First-principles data

crystal & space group & case & functional & remark & result \\
\hline
F4 K1 O2 Os1 Rb1 & Cm & - & PBEsol & doubtful & direction-averaged hole mass m$_{h}$ (harmonic mean) 8.637 m_0 \\
Co1 Ni2 Pt1 Si5(11$\bar{2}$0) slab & P3m1 & 3.7 Å thick film & MACE-MPA-0 (machine-learned potential) & - & surface formation energy 1.39 J/m2 \\
Au1 Zn5(10$\bar{1}$0) slab & P$\bar{6}$2m & 8.2 Å thick film & PBEsol & - & surface formation energy 1.06 J/m2 \\
Ca1 Cu4 Mg2 & - & slab cut parallel to the (100) plane, about 8 Å thick, orientation given in the ordered crystal's axes, with gold in place of the outermost copper & HSE06 & doubtful & DOS near E$_{F}$ (about ±0.2 eV) 0.247 states/eV per atom \\
Ga2 S1 Te1 & P6$_{3}$mc & two-dimensional (2D) nanosheet, 4 layers thick & LDA & doubtful & electron affinity (EA) 4.12 eV \\
alpha-arsenic telluride & - & molybdenum at the arsenic position (6-fold site), 25% Mo doping & r2SCAN+rVV10 & - & unit-cell parameter a 14.50 angstrom; unit cell dimension b 3.800 angstrom; unit-cell parameter c 10.12 angstrom; mean distance between the dopant and its 6 nearest neighbours 2.746 angstrom; relative change in volume per atom -5.532 % \\
As1 Ni5(110) slab & C2/m & 12.2 Å thick film & LDA & doubtful: it includes the strain energy of another functional's geometry & surface formation energy 2.02 J/m2 \\
Al2 Ba2 Ga1 In5 & P$\bar{4}$m2 & - & LDA & doubtful: it includes the strain energy of another functional's geometry & formation energy from the elements -0.38 eV/atom \\
AcPtI & - & Br substituting for I in a sheet, 25% Br & r2SCAN & doubtful & E$_{vac}$ − E$_{VBM}$ 4.91 eV \\
VPd3 & - & (111) film, about 11 Å thick & HSE06 & doubtful & E$_{vac}$ − E$_{F}$ 4.58 eV \\
Ga7P3As2Sb2 & Cm & neutral Ga vacancy (next to 4 Sb), 42-atom cell & optPBE-vdW & doubtful & cell spin magnetic moment 0.142 Bohr magnetons; largest single-site spin moment (m$_{max}$) 0.022 Bohr magnetons \\
Hf1 O6 Pb1 Sr2(010) slab & P2$_{1}$/c & 11.8 Å thick film & TASK & - & electron affinity (EA) 3.31 eV \\
Ag1 Bi3 Br2 O4(110) slab & Amm2 & 5.9 Å thick film & r2SCAN & - & E$_{vac}$ − E$_{VBM}$ 5.20 eV \\
Cd1 Na2 O4 Sn1 & P2/m & sulfur at the oxygen position (next to 1 Cd, 3 Na and 2 Sn), substitution level 1/16 & r2SCAN & - & unit-cell parameter a 5.814 angstrom; unit cell dimension b 3.264 angstrom; unit-cell parameter c 5.859 angstrom; mean distance between the dopant and its 6 nearest neighbours 2.542 angstrom; relative change in volume per atom 4.311 % \\
Ag2 Cd1 Se2 Si1 Te2(110) slab & Fmm2 & 15.1 Å thick film & r2SCAN & - & E$_{vac}$ − E$_{VBM}$ 5.47 eV \\
C1 Hf3 N4 Zr2(110) slab & I4mm & 9.1 Å thick film & HISS & - & E$_{vac}$ − E$_{F}$ 1.93 eV \\
Al2 C3 Ti5 & R$\bar{3}$m & tin at the aluminum position, substitution level 1/8 & N12 & - & DOS near E$_{F}$ (about ±0.4 eV) 0.360 states/eV per atom \\
Ge2 O6 Zr1 & - & slab cut parallel to the (10$\bar{1}$1) plane, about 12 Å thick, orientation given in the ordered crystal's axes, with selenium in place of the outermost oxygen & LDA & - & E$_{vac}$ − E$_{VBM}$ 6.15 eV \\
Co2 Ni4 Pt1 & Imm2 & - & MACE-MPA-0 (machine-learned potential) & - & volume 11.8 A^3/atom \\
AuCoF6 & P-1 & sheet, 2 layers & rMS-RPBEl & - & electron affinity (EA) 7.05 eV \\
TiRu & - & (110) film, about 9 Å thick, with Fe for the outermost Ti & r2SCAN+rVV10 & - & E$_{vac}$ − E$_{F}$ 4.64 eV \\
Cl4 Cs2 O2 Ru1(100) slab & I4/mmm & 7.2 Å thick film & HISS+SOC & - & E$_{vac}$ − E$_{VBM}$ 8.32 eV \\
CaAu2AgZn2 & P-3m1 & Li substituting for Zn, 1 in 12 & SevenNet-0 (machine-learned potential) & - & substitution energy E$_{sub}$ -0.31 eV \\
Ga1 Mg1 Pd1 & I4mm & neutral magnesium-site vacancy, periodic cell with 27 atoms & r2SCAN & - & average nearest-neighbor outward relaxation at the defect site -0.183 angstrom; largest displacement of a host atom 2.313 angstrom \\
Ga3 Y2 Zn1(11$\bar{2}$0) slab & P3m1 & 4.3 Å thick film & PBEsol & - & surface formation energy 1.37 J/m2 \\
K2 Mg2 O7 Si2(10$\bar{1}$0) slab & P$\bar{3}$1m & 8.8 Å thick film & SOGGA & - & theoretical minimum vertical band gap 3.345 eV \\
Ge2 Si3 & I4$_{1}$ & neutral silicon-site vacancy (next to 2 Ge and 2 Si), germanium-rich, 40 atoms/cell & r2SCAN & - & E$_{form}$ 3.52 eV \\
Al2 As4 In5 N3 & R3m & - & PBEsol & - & DOS near E$_{F}$ (about ±0.4 eV) 0.089 states/eV per atom \\
AgCu2I4 & P-42m & - & r2SCAN & - & DOS near E$_{F}$ (about ±0.4 eV) 0.780 states/eV per atom \\
Au4Cu3Zn & C2/m & Cd substituting for Cu (next to 8 Au and 4 Zn), 1 in 12 & HSE06 & - & DOS near E$_{F}$ (about ±0.4 eV) 0.252 states/eV per atom \\
Ca1 Ir1 Sr2 & Pnma & - & r2SCAN & - & formation energy from the elements -0.23 eV/atom \\
Ca3 O6 Ru1 & R$\bar{3}$ & nitrogen at the oxygen position (site 2 of 2), substitution level 1/24 & r2SCAN & - & cell spin magnetic moment 7 Bohr magnetons; largest single-site spin moment (m$_{max}$) 1.325 Bohr magnetons \\